According to r2SCAN meta-GGA, Cd on Ga's site next to interstitial F in wurtzite GaN (P63mc) (in its lowest form at each charge) (remark: the pair may not be bound; not checked against measurements) has a (-/2-) thermodynamic transition level above the valence band edge of 0.82 eV, a pressure coefficient of the energy separation from the VBM up to the (-1/-2) level of 5 meV/GPa and a shift per unit pressure of the (-1/-2) trap depth measured from the conduction band edge, EC − ET of 30 meV/GPa. According to r2SCAN meta-GGA, an O atom (bonded to 1 Ga and 2 Zn; 2.95 Å from the defect) at an O vacancy holding one H (charge +1; as H on metal; the missing O was bonded to 1 Ga and 2 Zn; nearest metals Zn at 1.7 Å, Zn at 1.8 Å, Ga at 2.9 Å, Zn at 3.0 Å and Zn at 3.5 Å) in a-Ga-Zn-O (cation ratio Ga:Zn = 1:5) (remark: not checked against measurements; a learned potential made the glass; without the cell's charged background, about 0.2 eV higher per unit of positive charge; with the core hole its sign may differ) has an initial-state chemical shift of the O 1s binding energy from its mean in the defect-free film of -0.46 eV and an initial-state O 1s core-level binding energy shift relative to the same atom in the defect-free structure of 0.01 eV. According to r²SCAN+rVV10, the reaction B-C + HBr → B-Br + H-C of one molecule with one B-C bond in a-SiBCN containing 8 at.% H (Si28B24N54C8H10 cell) (single typical site: bond length 1.55 Å, B under attack with 2 N and 1 C neighbors, departing C with 2 B and 2 Si neighbors at 99°, 111° and 118° to the bond) (remark: this method missed its lab check on reaction energies; the glass is a bond-switching model; this glass's gap and easiest reactions may be those of defects; the molecule splits at another bond first) has a reaction energy ΔE referenced to the isolated molecule and the bare glass, negative if favorable of 0.83 eV. According to DD-RSH-CAM, the As_i defect in zinc-blende ZnS (remark: the guest may have taken a host atom's site) has a shortest As–S separation, defect charge +3 of 2.25 Å and a shortest As–S separation, defect charge +2 of 2.26 Å. At the B3LYP-D4/C-PCM with 12 explicit outer waters level, [Zr(C2H3O2)(OH)(H2O)5]²⁺ dissolved in water (dodecahedral, singlet, ligand bound by 2 carboxyl O; ligand, in any protonation state: acetate) shows a Zr–O(ligand carboxyl) bond distance (mean) of 2.311 Å, an average zirconium–hydroxide bond distance of 2.040 Å, a mean Zr–O(H2O) bond length of 2.250 Å, a count of donated hydrogen bonds to outer-sphere water of 10 and a no. of H-bonds accepted from outer H₂O of 4. According to optB88-vdW//rev-vdW-DF2, the reaction SiH4* → SiH3* + H* on Si-terminated tetragonal MoSi2(112) precovered with 6.5 I per nm² (1.24 nm² cell) (remark: not checked against measurements; the surface itself rearranges; the layer rearranges into a lower form than its reference; the layer has a lower arrangement that the search missed) has a ΔEr (each adsorbed species calculated separately) of 0.57 eV. At the optB88-vdW//rev-vdW-DF2 level, Al(CH3)3 adsorbed on Al-terminated RuAl(100) precovered with 1.9 chd per nm² (1.61 nm² cell, chd: 1,3-cyclohexadiene) (remark: the same calculation in rev-vdW-DF2 missed its lab check on clean surfaces; the clean surface's cell may differ in width) shows an adsorption energy difference from the bare surface (positive if weaker) of -0.09 eV. At the r²SCAN+rVV10 level, the reaction O-H* + Sb(NMe2)3 → O-Sb(NMe2)2* + HNMe2 (first ligand exchange) on hydroxyl-terminated α-Al2O3(0001), 15.3 bridging OH per nm² (1.37 nm² supercell) (remark: this method missed its lab check on barriers; includes a rearrangement after desorption) shows a ΔE‡_overall, largest rise from any state to a subsequent one, desorption step included of 0.73 eV. According to PBEsol at r²SCAN's lattice, the P_In defect in zinc-blende indium(III) phosphide (F-43m) (defect with full tetrahedral symmetry, q = +1) (remark: the structure changed as it relaxed; the cell may be too small) has an interatomic distance d_P–P from the defect P, averaged over 4 adjacent P atoms (single-k-point calculation, 64-site supercell) of 2.339 Å. According to HSE06 hybrid DFT, an O vacancy with added H and Cl near the interface of SiO2 on Si(001) (model 2) (0.8 Å on the silicon side of interface no. 1) (remark: one site in one model) has a net magnetic moment (spin only) in charge state +1 of 1 Bohr magnetons and a maximum on-site spin moment from Hirshfeld partitioning, on Si, charge state +1 of 0.49 Bohr magnetons. According to harmonic transition-state theory on RPBE//rev-vdW-DF2, the reaction ZrCp2Cl2* → ZrCp2Cl* + Cl* on Si-terminated ZrSi2(021) (axes c < a < b) (remark: DFT didn't follow the whole path; the reactant is unbound in this method, so this means little) has a base-10 logarithm of the forward reaction rate constant in s⁻¹ at 200 °C of 7.9, a base-10 logarithm of the forward reaction rate constant in s⁻¹ at 300 °C of 8.7 and a base-10 logarithm of the forward reaction rate constant in s⁻¹ at 400 °C of 9.3. According to r2SCAN meta-GGA, gallium diffusion via vacancies in dinickel silicide (Pnma) (replacing nickel, paired with a nickel vacancy, b the shortest and c the longest axis) (remark: not checked against measurements; activation energies built on it missed their lab check) has an activation energy for migration in the [010] direction of 1.23 eV, an Em (3D), upper bound of 1.40 eV and a maximum saddle-point energy of the dopant-moving jumps, with the lowest dopant–vacancy pair as zero of 1.15 eV.